First-principles data

Within PET-MAD-S 1.6 (machine-learned potential), a neutral V_Cu center in tetragonal Ag₂CuSn in No. 123 (32-atom cell, from the pure elements) is found to have an E_form of -0.03 eV.
Within r²SCAN+D3(BJ), a neutral V_Ca center in orthorhombic BaCaZnSe₃ in No. 63 (36-atom cell, from the pure elements) is found to have an E_form of 7.16 eV.
Within r2SCAN meta-GGA, a neutral V_Zn center in hexagonal Zn₂In₃ in No. 194 (30-atom cell, Zn-rich) (remark: doubtful) is found to have an E_form of 0.38 eV.
A neutral V_In center in tetragonal Ag₅InSn in No. 123 (28-atom cell, from the pure elements) was studied in DFT (PBEsol) (remark: doubtful), where its E_form equals 1.31 eV.
Within N12, a neutral Ba vacancy (14-fold site) in Ba3InSe4Cl in I4/mcm (36-atom cell, from the pure elements) (remark: doubtful: it includes the strain energy of another functional's geometry) is found to have an E_form of 6.30 eV.
A neutral V_Sc center (8-fold site) in rhombohedral Sc₄Pt₂PdAg in No. 166 (32-atom cell, from the pure elements) was studied in PET-MAD-S 1.6 (machine-learned potential), where its E_form equals 1.43 eV.
A neutral V_Cu center in tetragonal Rh₄CuZn₃ in No. 139 (32-atom cell, from the pure elements) was studied in BEEF-vdW (remark: doubtful: it includes the strain energy of another functional's geometry), where its E_form equals 1.23 eV.
Within r²SCAN+rVV10, a neutral Sc vacancy (next to 1 As and 5 S) in Sc4AsS3 in I4/mmm (32-atom cell, from the pure elements) is found to have an E_form of 1.61 eV.